| crystal | symmetry | theory | remark | result |
|---|---|---|---|---|
| RbHBrF | Cm | r2SCAN+rVV10 shifted to the HSE06 gap | - | long-wavelength index of refraction 1.58; ε_∞ 2.48; n(589 nm) 1.59; birefringence Δn at long wavelengths 0.094; birefringence at 589 nm 0.099; V-number 46 |
| Ca₂CoNi₂As₃ | Immm | r²SCAN | - | Co magnetic moment 0.78 Bohr magnetons |
| HfOsP | P6̄2m | r²SCAN | - | average Bader volume per Hf atom 12.3 Å3; average Bader volume per Os atom 17.6 Å3; average Bader volume per P atom 15.2 Å3 |
| TlCoZrSe₃ | P2₁/m | r2SCAN+rVV10 | - | V_zz(Tl) 8.44 ×10²¹ V/m²; thallium electric field gradient (EFG) asymmetry parameter 0.44; V_zz(Co) 2.62 ×10²¹ V/m²; cobalt electric field gradient (EFG) asymmetry parameter 0.17; magnitude of the Co quadrupole coupling constant 26.6 MHz; Co NQR frequency ν_NQR (highest line) 5.68 MHz |
| CsAmS₂ | R3̄m | r2SCAN+rVV10 | - | Re ε_r at 633 nm wavelength 6.6; optical dielectric constant (imaginary part, 633 nm) 1.4 |
| CaBiBS4 | C2/m | r2SCAN+rVV10 | - | hull distance 57 meV/atom; cohesion energy 4.34 eV per atom; volumetric mass density 3.99 g/cm3; spin-orbit-corrected formation energy per atom -0.958 eV per atom |
| Ag₂BiO₃ | Pnn2 | r²SCAN | - | hole mass along the b-axis 1.0 m₀; c-axis hole effective mass 1.2 m₀; a-axis hole mass m_h,a 2.2 m₀ |
| NiTe₂O₅ | Pnma | r2SCAN+U | - | mean Bader charge on nickel atoms 1.38 e; mean Bader charge on tellurium atoms 2.40 e; mean Bader charge on oxygen atoms -1.24 e |
| Sr2Ag3AuSn4 | P-4m2 | r²SCAN | - | ρλ figure of merit along the worst transport axis 21.8 ×10⁻¹⁶ Ω m² |
| SrPdIn4 | Cmcm | r²SCAN | - | mean Bader charge on strontium atoms 1.34 e; mean Bader charge on palladium atoms -1.01 e; mean Bader charge on indium atoms -0.08 e |
| Sr₂PdAuAs₂ | P6̄m2 | r²SCAN | - | L* 68; CIE a* -7; b* coordinate in CIELAB colour space -3; chroma in the CIE L*a*b* colour space 8 |
| Ba2Ni(BO3)2 | R-3m | r2SCAN+U | - | NN B–O separation 1.39 angstrom; NN Ni–O separation 2.12 angstrom; NN Ba–O separation 2.73 angstrom |
| Fe₂AgAl₃ | P4/mmm | r²SCAN | - | average volume per atom 13 Å3/atom |
| RhSn | P63/mmc | r²SCAN | - | Drude plasma energy ħΩ_p 6.13 eV; RMS Fermi velocity 8.80 ×10⁵ m/s; resistivity–mean free path product (ρλ) 11.9 ×10⁻¹⁶ Ω m²; min. plasma freq. 4.21 eV; ω_p,max 6.90 eV; product of bulk resistivity and mean free path (ρ_0λ) along the optimal axis 9.52 ×10⁻¹⁶ Ω m² |
| La2Ir4SbAs3 | P-4m2 | r²SCAN | metallic, and in good metals electrons carry most of the heat | Pugh's ratio B/G 2.78; longitudinal speed of sound 4.41 km/s; shear sound velocity 2.17 km/s; average sound velocity 2.44 km/s; θ_Debye 270 K; amorphous limit of the lattice thermal conductivity 0.67 W/m-K |
| Ac₂H₂SeS | P3̄m1 | r²SCAN | - | average volume per atom 21 Å3/atom |